DFT results

With HSE06-D3(BJ) on r²SCAN+rVV10 geometries, we obtain for one NH3 molecule on free-standing monolayer h-BN with a six-atom hole (one ring) whose 6 rim atoms each carry one H (chemisorbed) (remark: the molecule pulls one of the sheet's atoms from its place; one such state, which may not be the lowest) a theoretical occupied–unoccupied gap at the Brillouin-zone centre (72-atom periodic sheet) of 5.17 eV.